Simulation summary

rock-salt AgCl (Fm-3m), +1.5% uniaxial strain along [110]
functional: DFT (PBEsol)
strain energy: 0.222 meV per atom
uniaxial stress σ (positive in tension): 0.250 GPa

SnCaCs2Br6 (P4/mmm)
functional: WC
calculated Eg^dir: 1.271 eV

Zr2SnBaO6 (P4/mmm)
functional: HSE06@PBE
calculated band-gap energy: 4.3 eV

MnZnTe2 (P-4m2)
functional: DFT (PBEsol)
remark: not the ground state; doubtful: it includes the strain energy of another functional's geometry
ΔHf: -0.1 eV/atom